DFT results

Formula, Space group, System, Method, Result
Cu2SnSiSe4, Ama2, -, DFT-r2SCAN, volume 25.2 Å³/atom
Ba3Hf2GeO9, P-3m1, -, DFT-r2SCAN, electronic permittivity by r2SCAN 4.38
KTlSe2, I4/mcm, -, DFT-PBE, density 5.37 g/cm³; energy above competing phases -1 meV/atom; cohesive energy 2.68 eV/atom
KNi4Be2As2, P4/mmm, -, DFT-r2SCAN, bulk modulus 71 GPa
MgIr2O6, P4_2/mnm, -, DFT-r2SCAN, spin polarisation of a current along its best direction 0.0 %; largest altermagnetic splitting 0.00 eV; mean altermagnetic splitting 0.000 eV
spinel cadmium aluminum oxide, -, -, r2SCANh, net moment 0.00 μB/atom
Pd3BrCl5, P-1, "gap: HSE06, wavelength: 2000, thickness: 500", "an independent-particle absorption spectrum (r2SCAN+rVV10, shifted to HSE06's gap)", computed height of the onset of absorption above the band gap 0.54 eV; spread of the onset of absorption between polarisations 0.16 eV; absorption coefficient at 2000 nm 0.00 per μm; limiting solar efficiency of a film 500 nm thick 9.8 %
DyBO3 (dysprosium orthoborate), P2_12_12_1, -, DFT-PBE, volume 10.4 Å³/atom